Simulation summary

1. InGa₅AlSb₇ [R3m, #160]: PET-MAD-S 1.6 (machine-learned potential) lowest ω_opt(Γ) (< 0 if imaginary) 24.61 cm-1
2. C [R-3m], -2% biaxial strain in the (0001) plane: rev-vdW-DF2 lowest ω_opt(Γ) (< 0 if imaginary) 11.48 cm-1
3. Sr2MoTiO6 [P4/mmm]: LDA calculated bandgap 0.00 eV
4. γ-Ba₄Ta₂O₉ [P6₃/m, #176], (0001) in-plane biaxial strain of -2.4%: HSEsol calculated bandgap 5.54 eV
5. Sn4AsF4Cl [Cm]: HSE06@PBE calculated bandgap 0.95 eV
6. LiCu₃ [I4/mmm, #139], (110) in-plane biaxial strain of -0.5%: PET-MAD-S 1.6 (machine-learned potential) cell volume per atom 11.5 Å³ per atom
7. MnFe₂ [P-3m1, #164], (10-10) in-plane biaxial strain of -1.5%: SevenNet-0 (machine-learned potential) cell volume per atom 11.1 Å³ per atom
8. In4NSb3 [P-4m2]: PBEsol density of states N(E) averaged over approximately E_F ± 0.2 eV 0.222 states/eV per atom, arithmetic mean of the Voigt and Reuss shear moduli 15.89 GPa, modulus of elasticity (Hill average) 43.39 GPa, elastic stiffness c11 71.70 GPa, elastic stiffness c12 48.60 GPa, elastic stiffness c13 44.18 GPa
9. RbBe₂BO₃F₂ [R32, #155], lattice parameters set to CsBe₂BO₃F₂ values: PBE average nearest-neighbor distance 1.645 Å, average distance from the Rb site to its 6 nearest neighbors 2.999 Å
10. HfTaTi₂Si₄ [Pmm2, #25]: MACE-MPA-0 (machine-learned potential) lowest ω_opt(Γ) (< 0 if imaginary) 44.54 cm-1
11. SrCrI₆O₁₈ [R3, #146]: PBE+U cell volume per atom 15.8 Å³ per atom
12. Sr₂BiTaO₆ [P4/mmm, #123]: r2SCAN formation energy -2.50 eV atom⁻¹
13. AgCuCl2 [P3m1], +2.4% biaxial strain in the (0001) plane: AM05 lowest ω_opt(Γ) (< 0 if imaginary) 20.16 cm-1
14. Pb₂HfTiO₆ [Amm2, #38]: PBE+U cell volume per atom 13.8 Å³ per atom
15. MoTe₂, 2D slab, +1.5% in-plane uniaxial strain perpendicular to the shortest lattice vector: r2SCAN density of states N(E) averaged over approximately E_F ± 0.2 eV 0.216 states/eV per atom
16. CaCu5-type SrCu5 [P6/mmm], -1% biaxial strain in the (0001) plane: PET-OMAD-S (machine-learned potential) elastic strain energy 1.361 meV/atom, direction-averaged in-plane stress σ_ip (positive for tension) -1.452 GPa